Computed values

compound & space group & system & measured & method & remark & result \\
\hline
Cu3Au-type Nb3Si & - & - & - & DFT (PBE) & doubtful & DOS near E_F (about ±0.2 eV) 0.957 states/eV per atom \\
PtSi4TiZr2 & Pm, No. 6 & (001) in-plane biaxial strain of -1% & - & DFT (PBEsol) & doubtful: the average over energy may be far from the value at the Fermi level itself, and can even change the other way & DOS near E_F (about ±0.2 eV) 0.474 states/eV per atom \\
cubic antiperovskite Ca3OPb & - & - & - & PBE0 & - & theoretical energy gap 1.0 eV \\
HfO6Pb2Ti & P4/mmm, No. 123 & at 9 GPa & - & r2SCAN meta-GGA & - & volume strain ε_V -4.370 % \\
Sn2N2ClBr & - & sheet & - & HSE06 hybrid DFT & - & theoretical E_g (direct) 1.838 eV \\
NaO & P-62m, No. 189 & - & formation enthalpy -510.9 kJ/mol for Na2O2, or -1.324 eV/atom (298 K) & RPBE & doubtful: it includes the strain energy of another functional's geometry & ΔH_f -0.9 eV atom⁻¹ \\
SnSi3O8 & C2/m & +3% shear strain between [100] and [010] & - & rigid-ion Morse (force field) & - & ΔE vs. the undeformed cell 3.395 meV atom⁻¹; shear stress 3.953 GPa \\
Cd3In2O6 & R3m, No. 160 & - & - & mBJ & - & harmonic average of the effective mass of holes over crystal directions 1.339 m_e \\
edgarbaileyite (Hg6O7Si2) & - & - & - & DFT-LDA & - & effective mass of electrons 0.66 m_e \\
NTa & P6_3/mmc, No. 194 & - & - & DFT (PBEsol) & doubtful & mean Fermi velocity ⟨v_F⟩ 5.017 10⁵ m/s \\
Mo2Ta & Fmmm, No. 69 & (001) in-plane biaxial strain of +0.75% & - & MACE-MPA-0 (machine-learned potential) & - & ΔE vs. the undeformed cell 2.398 meV atom⁻¹; mean biaxial stress (tension positive) 3.055 GPa \\
BeHgS2 & R3m, No. 160 & - & - & DFT (PBE) & without LO-TO splitting & ω_max(Γ) 578 cm⁻¹ \\